Computed values

At the PBEsol on HSE06 geometries level, Cr on In's site in bixbyite In2O3 (space group Ia-3) (charge +2, spin 1/2, on the In site with 6 O at a mean 2.19 Å, about C2 symmetry, nucleus: In with 6 O at 2.16 to 2.33 Å, 3.73 Å from the atom with the most spin, mean of 2 alike) shows a ¹¹⁵In nuclear quadrupole coupling constant of 173 MHz and an atomic spin population (Voronoi partitioning) of 0.001 electrons.